{"compound": "Si40C44H60 model of a-SiC:H at 42 at% H", "system": "reaction Si-Si + HF → Si-F + H-Si of one molecule with one Si-Si bond, at one 2.48 Å bond picked as typical, with the attacked Si bonded to 3 C and 1 Si, and the leaving Si to 3 C and 1 Si at angles of 99°, 107° and 110° to the bond", "method": "rev-vdW-DF2 on r²SCAN+rVV10 geometries", "remark": "the same calculation in r2SCAN+rVV10 missed its lab check on reaction energies; the glass is a bond-switching model", "reaction energy relative to the gas-phase molecule and the pristine glass (negative = exothermic) [eV]": 0.30}
{"compound": "WOCl4* + AlH3* → AlH3Cl* + WOCl3* on W(110)", "method": "optB88-vdW//rev-vdW-DF2", "remark": "this method puts whole depositions too far uphill", "ΔE_rxn (species adsorbed separately) [eV]": -1.24}
{"compound": "CH2C(CH)CH2* → CH2C(C)CH2* + H* on Ru(0001)", "method": "r²SCAN+rVV10//rev-vdW-DF2", "remark": "not checked against measurements", "ΔE_rxn (species adsorbed separately) [eV]": -0.38}
{"compound": "scission of surface-bound CCHC(O)CHCC into surface-bound CCCHCO and CHC on Mo(110)", "method": "r²SCAN+rVV10//rev-vdW-DF2", "remark": "not checked against measurements", "ΔE_rxn (species adsorbed separately) [eV]": -0.47}
{"compound": "CHNH2* → CNH2* + H* on Rh(111)", "method": "optB88-vdW//rev-vdW-DF2", "remark": "not checked against measurements", "ΔE_rxn (species adsorbed separately) [eV]": -0.40}
{"compound": "SiH2Br2* → SiH2Br* + Br* on the Si-terminated (10-11) surface of hexagonal MoSi2", "method": "rev-vdW-DF2", "remark": "not checked against measurements; the surface itself rearranges", "ΔE_rxn (species adsorbed separately) [eV]": -0.98}
{"compound": "clean (111) facet of Pt", "system": "reaction HfI4 → HfI3* + I*, 1.07 nm² cell", "method": "optB88-vdW//r²SCAN+rVV10", "remark": "not checked against measurements; its electronic state is in doubt", "ΔEr for forming the adsorbed products from the non-interacting reactants, with the surface annealed [eV]": -3.88}
{"compound": "non-crystalline SiO2 with 1 mol of OH per 6 mol of Si (simulation cell Si36O75H6)", "system": "reaction Si-OH + HCl → Si-Cl + H2O of one molecule with one Si-OH bond, mean over 3 typical bonds", "method": "r²SCAN on r²SCAN+rVV10 geometries", "remark": "the same calculation in r2SCAN+rVV10 missed its lab check on reaction energies; the glass is a bond-switching model", "ΔE_rxn (vs. free molecule + empty glass, by-product removed to the gas phase, negative = favourable) [eV]": 0.41}
{"compound": "CH3NCH2* → CH3NCH* + H* on Al/Ir-terminated IrAl(110)", "method": "r²SCAN+rVV10//rev-vdW-DF2", "remark": "not checked against measurements", "ΔE_rxn (species adsorbed separately) [eV]": -0.41}
{"compound": "Si0.5Ge0.5(100)-(2×1), with one Cl on each dimer atom", "system": "reaction Si2H6 → SiH2(SiH3)* + H* (opening one of the surface's Si-Ge bonds), 1.22 nm² cell", "method": "r²SCAN+rVV10", "remark": "not checked against measurements; one random arrangement of the alloy", "ΔEr for forming the adsorbed products from the non-interacting reactants, with the surface annealed [eV]": 0.24}
{"compound": "amorphous Si3N4 with 4.3 NH2 and 4.3 NH per nm²", "system": "reaction ZrCp(NMe2)3 → ZrC11H23N3* (in which the surface's N-Si bond parts; ZrCp(NMe2)3 = (cyclopentadienyl)tris(dimethylamido)zirconium), 1.16 nm² cell", "method": "HSE06-D3(BJ)//r²SCAN+rVV10", "remark": "not checked against measurements; its edge-sharing tetrahedra may be unusually reactive; one patch of a glass that a learned potential made; other bonds change too; the slab has a lower form", "ΔEr for forming the adsorbed products from the non-interacting reactants, with the surface annealed [eV]": -1.56}
{"compound": "TaBr4* + NH* formation from Ta(NH)Br4* on the (10-11) plane of ε-TaN with a terminating N layer", "method": "RPBE//rev-vdW-DF2", "remark": "this method puts whole depositions too far uphill", "ΔE_rxn (species adsorbed separately) [eV]": -0.55}
{"compound": "dissociation of cyclic CH(SiCl2)CHCHCHCH* into (Cp)* + SiCl2* on Si-terminated TaSi2(10-12)", "method": "optB88-vdW//rev-vdW-DF2", "remark": "not checked against measurements", "ΔE_rxn (species adsorbed separately) [eV]": 0.45}
{"compound": "reaction AlH2(Me-amd)* → AlH(Me-amd)* + H* on Al/Rh-terminated RhAl(110)", "system": "Me-amd: N,N'-dimethylacetamidinate", "method": "rev-vdW-DF2", "remark": "this method puts whole depositions too far uphill", "ΔE_rxn (species adsorbed separately) [eV]": -0.05}
{"compound": "scission of surface-bound CF3C(O)2CHC(O)O into surface-bound CF3C(O)O and CHC(O)O on Cu(111)", "method": "rev-vdW-DF2", "remark": "not checked against measurements", "ΔE_rxn (species adsorbed separately) [eV]": -0.36}
{"compound": "H2O* + I* → HI* + OH* on Si-terminated NiSi2(111)", "method": "RPBE//rev-vdW-DF2", "remark": "not checked against measurements", "ΔE_rxn (species adsorbed separately) [eV]": 0.18}
{"compound": "loss of CO* from Pt(CO)* to leave Pt* on the Si-terminated (011) facet of PtSi (axes chosen so that b < a < c)", "method": "RPBE//rev-vdW-DF2", "remark": "this method puts whole depositions too far uphill", "ΔE_rxn (species adsorbed separately) [eV]": 1.72}
{"compound": "amorphous Al2O3 surface with an OH density of 7.2 nm⁻²", "system": "reaction C6H6O3P* + H* → PhPO3H2 at a full inhibitor layer of phenylphosphonic acid (bound by PhPO3H2 + OH* → PC6H6O3* + H2O; 3.6 per nm²), 1.11 nm² cell", "method": "ωB97M-V//r²SCAN+rVV10", "remark": "r2SCAN+rVV10 missed its lab check on layers' densities and losses; one patch of a glass that a learned potential made; other bonds change too; the slab has a lower form", "energy of reaction to the adsorbed products [eV]": 1.56, "reaction energy to the separated products [eV]": 4.36, "desorption energy E_des of the gas-phase product [eV]": 2.79}
{"compound": "the reaction TiF* → Ti* + F* on N/Ti-terminated TiN(100)", "method": "r²SCAN+rVV10//rev-vdW-DF2", "remark": "this method puts whole depositions too far uphill", "ΔE_rxn (species adsorbed separately) [eV]": 1.08}
{"compound": "bare Si(100), with buckled dimers (p(2×2))", "system": "reaction InMe3 → InMe2* + Me* (dissociative adsorption), 1.18 nm² cell", "method": "RPBE//r²SCAN+rVV10", "remark": "not checked against measurements", "reaction energy relative to the separated reactants [eV]": -2.23, "reaction energy (from the separated reactants to the product, at the best site found) [eV]": -2.20}
{"compound": "amorphous TiO2", "system": "reaction Ti-O + H2O → Ti-OH + H-O of one molecule with one Ti-O bond, at one 2.02 Å bond picked as typical, with the attacked Ti bonded to 6 O, and the leaving O to 3 Ti at angles of 101° and 138° to the bond", "method": "PBE0-D3(BJ) on r²SCAN+rVV10 geometries", "remark": "the same calculation in r2SCAN+rVV10 missed its lab check on reaction energies; a learned potential made the glass; other bonds change too; the search is unsure in glasses with a metal; the attacked bond doesn't fully break", "reaction energy relative to the gas-phase molecule and the pristine glass (negative = exothermic) [eV]": 0.98}
{"compound": "AlI2* → AlI* + I* on Al/Sc-terminated Al3Sc(111)", "method": "RPBE//rev-vdW-DF2", "remark": "this method puts whole depositions too far uphill", "ΔE_rxn (species adsorbed separately) [eV]": -0.38}
{"compound": "α-quartz SiO2(0001) with 9.7 geminal silanols per nm²", "system": "etch step (*O)Si(OH)3 + H2O(g) + NH3(g) → *OH + NH3(g) + Si(OH)4(g) (H2O breaking the last Si-O back bond, with NH3 as the proton's relay; once the site has reacted with 1 H2O), 1.44 nm² cell", "method": "HSE06-D3(BJ)//r²SCAN+rVV10 with a ωB97M-V cluster correction", "remark": "not checked against measurements; other bonds change too", "reaction energy from separated reactants to separated products [eV]": 0.86, "reaction energy ΔEr (free reactants to adsorbed products, desorption excluded) [eV]": -0.57, "energy to remove the two co-adsorbed product molecules to the gas phase [eV]": 1.43}
{"compound": "Al(CH3)F2* → AlF2* + CH3* on Al-terminated γ-TiAl(110)", "method": "optB88-vdW//rev-vdW-DF2", "remark": "this method puts whole depositions too far uphill", "ΔE_rxn (species adsorbed separately) [eV]": 0.60}
{"compound": "(0001)-oriented GaN with an otherwise H-terminated surface and one Sc in place of the nearest top atom of the same kind that is not bound to the reacting site", "system": "reaction NH2* + H* → NH3(g) (recombinative desorption) at two neighbouring top atoms (Ga-NH2 and Ga-H), H on three top atoms in four, 1.05 nm² cell", "method": "r²SCAN+rVV10", "remark": "not checked against measurements; the surface rearranged as it relaxed", "reaction energy to the separated products [eV]": 3.05, "reaction energy with products still adsorbed [eV]": 2.00, "desorption energy E_des (gaseous product) [eV]": 1.05}
{"compound": "CH2NH2* → CH2* + NH2* reaction on silicon-terminated MnP-type RhSi(011) (axes b < a < c)", "method": "rev-vdW-DF2", "remark": "not checked against measurements", "ΔE_rxn (species adsorbed separately) [eV]": -0.40}
{"compound": "the reaction SiClN(C(CH3)(NCH3))(CH3)* → SiN(C(CH3)(NCH3))(CH3)* + Cl* on Ni-terminated δ-Ni2Si(100) (axes b < a < c)", "method": "RPBE//rev-vdW-DF2", "remark": "not checked against measurements; the surface itself rearranges", "ΔE_rxn (species adsorbed separately) [eV]": -0.29}
{"compound": "otherwise uncovered Si0.75Ge0.25(001)-2×1, commensurate with the silicon lattice at −1.0% strain", "system": "reaction H* + H* → H2(g) (recombinative desorption) at the two atoms of one dimer (Si-H and Si-H), 2.36 nm² cell", "method": "rev-vdW-DF2//r²SCAN+rVV10", "remark": "not checked against measurements; one random arrangement of the alloy", "reaction energy to the separated products [eV]": 1.74, "reaction energy with products still adsorbed [eV]": 1.67, "desorption energy E_des (gaseous product) [eV]": 0.06}
{"compound": "IrF(ads) → Ir(ads) + F(ads) on C-covered Ir(111) (3.9 C atoms/nm²)", "system": "1.03 nm² cell", "method": "optB88-vdW//rev-vdW-DF2", "remark": "this method puts whole depositions too far uphill; the search may have missed a lower arrangement of the layer", "ΔE_rxn (species adsorbed separately) [eV]": 1.34}
{"compound": "the reaction Si2H6* + Cl* → SiH3SiH2* + HCl* on Si-terminated IrSi(011) (axes b < a < c)", "method": "optB88-vdW//rev-vdW-DF2", "remark": "not checked against measurements; an adsorbate has partly split", "ΔE_rxn (species adsorbed separately) [eV]": -0.46}
{"compound": "borophosphosilicate glass with three B and two P to 14 Si (modelled as Si28B6P4O75)", "system": "reaction P-O + NH3 → P-NH2 + H-O of one molecule with one P-O bond, at one 1.58 Å bond picked as typical, with the attacked P bonded to 4 O, and the leaving O to 1 B and 1 P at an angle of 140° to the bond", "method": "rev-vdW-DF2 on r²SCAN+rVV10 geometries", "remark": "the same calculation in r2SCAN+rVV10 missed its lab check on reaction energies; the glass is a bond-switching model; other bonds change too", "reaction energy relative to the gas-phase molecule and the pristine glass (negative = exothermic) [eV]": -0.07}